DFT results

formula; symmetry; method; result
hexagonal YCaSi₄N₇; P6₃; PBEsol ΔSCF; Stokes shift of Ce³⁺ 0.53 eV
triclinic Sr₃H₁₀B₂F₂; P1̄; PBEsol ΔSCF; Stokes shift of Ce³⁺ 0.47 eV
triclinic CaPF₇; P1̄; PBEsol ΔSCF; Stokes shift of Ce³⁺ 0.23 eV
monoclinic AlSr₂H₄I₃; P2₁; PBEsol ΔSCF; "Stokes shift of Ce³⁺ 0.45 eV; depth of Ce³⁺'s 5d level below the conduction band 1.70 eV"
tetragonal Y₂Si₃O₃N₄; P4̄2₁m; PBEsol ΔSCF; Stokes shift of Ce³⁺ 0.24 eV